Calculated properties

Q: What does r²SCAN+rVV10 give for the RuO4 + bare rutile TiO2(110) system (coverage 0.87 × 10¹⁴ cm⁻², molecular state)?
A: The min. d(O–Ti), adsorbate O to surface Ti is 2.35 angstrom and the largest change in Ru-O bond length on adsorption is 0.019 angstrom.

Q: What does rev-vdW-DF2 give for EtOH adsorbed on bare TiN(100) (coverage 0.86 × 10¹⁴ cm⁻², molecular state)?
A: The min. d(O–Ti), adsorbate O to surface Ti is 2.30 angstrom.

Q: What does optB88-vdW give for O2 adsorbed on a bare TiSi2 (C54) (001) slab (coverage 0.64 × 10¹⁴ cm⁻², molecular state) (remark: the thin slab distorts; the surface is metastable, as it has a lower form; at best metastable, as a reacted form is lower in r2SCAN+rVV10)?
A: The min. d(O–Ti), adsorbate O to surface Ti is 1.90 angstrom.

Q: What does rev-vdW-DF2 give for SiCl2OCH(CH3)2 on Si/Ti-terminated Ti5Si3(0001) (remark: the program warned about an electronic state)?
A: The minimum bond length from adsorbed-species oxygen to surface titanium is 2.20 angstrom, the minimum bond length from adsorbed-species silicon to surface titanium is 2.58 angstrom, the minimum bond length from adsorbed-species chlorine to surface titanium is 2.73 angstrom, the C–C bond distance in the adsorbate is 1.52 angstrom, the C–O bond length in the adsorbate is 1.47 angstrom and the O–Si bond length in the adsorbate is 1.68 angstrom.

Q: What does r²SCAN+rVV10 give for O3 on clean Ti(0001) (coverage 0.84 per nm², reacted: split into 3 × O (on Ti), 2 O-O bonds opened) (remark: the slab's magnetism is unchecked; the slab's magnetism is probably much exaggerated)?
A: The min. d(O–Ti), adsorbate O to surface Ti is 1.90 angstrom.